First-principles data

When Zr₈Pt₂In₃Ga₃ (space group I4/mmm) is calculated with DFT (PBEsol), the formation energy from the elements is -0.6 eV per atom. We ran SOGGA on Pd₁₂TeSeS₂ (space group Imm2) (remark: doubtful: it includes the strain energy of another functional's geometry) and found that its formation energy from the elements is -0.2 eV per atom. When HfMo₃S₄Te₂Se₂ (space group Cm) is calculated with DFT (r2SCAN), the formation energy from the elements is -0.8 eV per atom. When Y₄ZnC₂Bi (space group P-6m2) is calculated with r²SCAN+SOC (remark: doubtful: it includes the strain energy of another functional's geometry), the formation energy from the elements is -0.5 eV per atom.